DFT results

Within r²SCAN, Fe3Co4Ge2 [P-3m1] is found to have a log-log slope of magnetic moment versus volume of 0.81 and a bulk modulus of 182 GPa.
Within r²SCAN, MnNiRuGa [F-43m] is found to have a log-log slope of magnetic moment versus volume of 0.53 and a bulk modulus of 192 GPa.
Ti3FeAl3Si2 [P-62m] was studied in r²SCAN, where its log-log slope of magnetic moment versus volume equals 6.03 and its bulk modulus equals 131 GPa.
Within r²SCAN, Zr6FeRu5 [Immm] is found to have a log-log slope of magnetic moment versus volume of 3.00 and a bulk modulus of 180 GPa.
Within r²SCAN+rVV10, Mn3CrTe8 [R-3m] is found to have a log-log slope of magnetic moment versus volume of 0.45 and a bulk modulus of 27.8 GPa.
TiCrGe [P-62m] was studied in r²SCAN, where its log-log slope of magnetic moment versus volume equals 1.84 and its bulk modulus equals 120 GPa.
Within r²SCAN, SrFeCoSi2 [I-4m2] is found to have a log-log slope of magnetic moment versus volume of 2.91 and a bulk modulus of 60.7 GPa.
Within r²SCAN+U, CaCrP2O7 [P-1] is found to have a log-log slope of magnetic moment versus volume of 0.07 and a bulk modulus of 59.9 GPa.